CuPtCo2O4 (P2/c), at 4 GPa by PBEsol -> volume 9.7 Å³/atom
TlGeTe₃ (P-31m, No. 162) by r2SCAN (remark: doubtful: it includes the strain energy of another functional's geometry) -> formation energy -0.08 eV/atom